WSSe, Sb incorporated on the W sublattice (next to 4 S and 2 Se) in a sheet, with 25% antimony / r2SCAN / height between the outermost atoms: 3.296 Å / mean distance from the doped site to its 6 nearest neighbours: 2.638 Å / change in area per atom: 12.06 %